Computed values

- Sc₂NiFeO₆ in R3: GGA-PBE net spin moment 0.20 Bohr magnetons per atom
- HfCoNiSi₆ in P3m1, under 2.5 GPa: GGA-PBE average DOS within approximately ±0.2 eV of the Fermi level 0.214 states/eV per atom
- NbWS2Te2, sheet, -1% biaxial strain in its plane: GGA-PBEsol (remark: doubtful) work function 4.82 eV
- Hf₂CSi in Pmm2: GGA-PBE unit cell dimension a 3.040 Å, unit cell dimension b 3.213 Å, lattice constant c 6.720 Å, volumetric mass density 10.05 g/cm3, mean nearest-neighbour distance 2.432 Å